First-principles data

With r2SCAN, we obtain for NbO6TaZn [P21212] a zinc 3d occupation number per atom of 9.9, a normalized first moment of the occupied Zn 3d projected density of states about the VBM of -3.82 eV, a tantalum 5d occupation number per atom of 2.3, a normalized first moment of the occupied Ta 5d projected density of states about the VBM of -3.62 eV, a niobium 4d occupation number per atom of 2.5 and a normalized first moment of the occupied Nb 4d projected density of states about the VBM of -3.63 eV.
Calculations on ordered SrCu2As1.5P0.5 [P-4m2] with r2SCAN yield a copper 3d occupation number per atom of 9.7, a mean energy of the filled copper 3d states measured from the Fermi level of -3.18 eV, an arsenic 4s occupation number per atom of 1.7, a mean energy of the filled arsenic 4s states measured from the Fermi level of -11.20 eV, an arsenic 4p occupation number per atom of 4.3 and a mean energy of the filled arsenic 4p states measured from the Fermi level of -3.31 eV.
Calculations on ordered La2AsSe0.5S0.5 [Imma] with r2SCAN+rVV10 yield a lanthanum 5d occupation number per atom of 2.0, a lanthanum 4f occupation number per atom of 0.2, a mean energy of the filled lanthanum 4f states measured from the Fermi level of -2.36 eV, an arsenic 4s occupation number per atom of 1.5, a mean energy of the filled arsenic 4s states measured from the Fermi level of -10.54 eV and an arsenic 4p occupation number per atom of 3.7.
Calculations on C20H24CdCl2N4O10 [P-1] with r2SCAN+rVV10 yield a carbon 2p occupation number per atom of 2.8, a normalized first moment of the occupied C 2p projected density of states about the VBM of -5.50 eV, an oxygen 2p occupation number per atom of 4.7, a normalized first moment of the occupied O 2p projected density of states about the VBM of -3.98 eV, a chlorine 3p occupation number per atom of 1.4 and a normalized first moment of the occupied Cl 3p projected density of states about the VBM of -8.60 eV.
Calculations on AlIn2Ni6Sn3 [Pmm2] with r2SCAN yield an aluminum 3p occupation number per atom of 2.3, a mean energy of the filled aluminum 3p states measured from the Fermi level of -3.79 eV, a tin 5s occupation number per atom of 1.5, a mean energy of the filled tin 5s states measured from the Fermi level of -7.92 eV, a tin 5p occupation number per atom of 2.7 and a mean energy of the filled tin 5p states measured from the Fermi level of -3.83 eV.
With r2SCAN+rVV10, we obtain for Nb2NiS2Se4 [C2/m] a nickel 3d occupation number per atom of 8.7, a mean energy of the filled nickel 3d states measured from the Fermi level of -2.07 eV, a niobium 4d occupation number per atom of 4.0, a selenium 4p occupation number per atom of 4.3, a mean energy of the filled selenium 4p states measured from the Fermi level of -3.12 eV and a sulfur 3p occupation number per atom of 4.4.
With r2SCAN+rVV10, we obtain for Ba2O8Te3 [C2/c] an oxygen 2p occupation number per atom of 5.1 and a normalized first moment of the occupied O 2p projected density of states about the VBM of -1.87 eV.
Calculations on As4Co3Mg3O16 [P21/c] with r2SCAN+U yield a cobalt 3d occupation number per atom of 7.2, a normalized first moment of the occupied Co 3d projected density of states about the VBM of -2.59 eV, an arsenic 4s occupation number per atom of 0.5, a normalized first moment of the occupied As 4s projected density of states about the VBM of -9.03 eV, an arsenic 4p occupation number per atom of 1.2 and a normalized first moment of the occupied As 4p projected density of states about the VBM of -5.25 eV.
With r2SCAN, we obtain for Yb2O2(SO4) [C2/c] an ytterbium 5d occupation number per atom of 1.2, a normalized first moment of the occupied Yb 5d projected density of states about the VBM of -3.37 eV, an ytterbium 4f occupation number per atom of 13.1, a normalized first moment of the occupied Yb 4f projected density of states about the VBM of -1.61 eV, a sulfur 3p occupation number per atom of 1.2 and a normalized first moment of the occupied S 3p projected density of states about the VBM of -7.59 eV.
Calculations on N2PbS2 [P212121] with r2SCAN+rVV10 yield a lead 6s occupation number per atom of 1.9, a normalized first moment of the occupied Pb 6s projected density of states about the VBM of -6.71 eV, a lead 6p occupation number per atom of 1.3, a normalized first moment of the occupied Pb 6p projected density of states about the VBM of -3.13 eV, a nitrogen 2p occupation number per atom of 3.7 and a normalized first moment of the occupied N 2p projected density of states about the VBM of -3.86 eV.
Calculations on barium sulfite [Pm] with r2SCAN yield a barium 5p occupation number per atom of 6.0, a normalized first moment of the occupied Ba 5p projected density of states about the VBM of -11.08 eV, a sulfur 3p occupation number per atom of 2.1, a normalized first moment of the occupied S 3p projected density of states about the VBM of -5.19 eV, an oxygen 2p occupation number per atom of 5.0 and a normalized first moment of the occupied O 2p projected density of states about the VBM of -3.31 eV.
Calculations on La4Pt2Ag5 [P2/m] with r2SCAN yield a lanthanum 5d occupation number per atom of 2.2, a mean energy of the filled lanthanum 5d states measured from the Fermi level of -2.46 eV, a lanthanum 4f occupation number per atom of 0.2, a mean energy of the filled lanthanum 4f states measured from the Fermi level of -2.51 eV, a platinum 5d occupation number per atom of 8.9 and a mean energy of the filled platinum 5d states measured from the Fermi level of -3.59 eV.
With r2SCAN, we obtain for strontium titanate [P21/m] a titanium 3d occupation number per atom of 2.0, a normalized first moment of the occupied Ti 3d projected density of states about the VBM of -2.27 eV, an oxygen 2p occupation number per atom of 5.0 and a normalized first moment of the occupied O 2p projected density of states about the VBM of -1.49 eV.
Calculations on NaSr2OsO6 [P21/c] with r2SCAN yield an osmium 5d occupation number per atom of 4.8, a mean energy of the filled osmium 5d states measured from the Fermi level of -6.54 eV, an oxygen 2p occupation number per atom of 5.0 and a mean energy of the filled oxygen 2p states measured from the Fermi level of -3.50 eV.
Calculations on Cs2O12TiW3 [R-3m] with r2SCAN yield an oxygen 2p occupation number per atom of 4.9 and a normalized first moment of the occupied O 2p projected density of states about the VBM of -2.25 eV.
With r2SCAN, we obtain for Bi2MgPd2Zr [I-42d] a bismuth 6p occupation number per atom of 3.9 and a mean energy of the filled bismuth 6p states measured from the Fermi level of -3.43 eV.